{"compound": "akimotoite (MgSiO3)", "system": "under biaxial strain of -1.5% in the (0001) plane", "method": "DFT-r2SCAN", "calculated minimum direct band gap [eV]": 7.564, "experiment": "unstrained MgSiO3 (enstatite, Pbca): band gap 8.8 eV (300 K, normal-incidence specular reflectance)"}
{"compound": "rhombohedral In5Sn", "space_group": "R32, rhombohedral", "system": "under biaxial strain of -1% in the (0001) plane", "method": "DFT-PBEsol", "remark": "doubtful: the k-mesh, or the interpolation on it, may be too coarse", "N(E) within ~0.2 eV of EF [states/eV per atom]": 0.506}
{"compound": "triclinic Li2BiAsF12", "space_group": "P-1, triclinic", "system": "under biaxial strain of -0.8% in the (001) plane", "method": "DFT-PBE", "unit cell dimension a [angstrom]": 5.308, "unit-cell edge length b [angstrom]": 5.482, "unit cell dimension c [angstrom]": 9.287, "crystal density [g/cm³]": 3.878, "⟨dNN⟩ [angstrom]": 1.910, "minimum first-shell coordination distance d_min of As [angstrom]": 1.767}
{"compound": "tetragonal Pb2TiSnO6", "space_group": "I4mm, tetragonal", "system": "under biaxial strain of -0.8% in the (001) plane", "method": "rSCAN", "calculated band gap Eg [eV]": 2.93}